Simulation summary

Q: What does ωB97M-V//ωB97X-D3(BJ) give for gaseous CH2FCN (name: fluoroacetonitrile)?
A: The adiabatic ionization energy is 12.32 eV.

Q: What does ωB97M-V//ωB97X-D3(BJ) give for gaseous FeCp2 (name: bis(cyclopentadienyl)iron)?
A: The adiabatic ionization energy is 6.44 eV.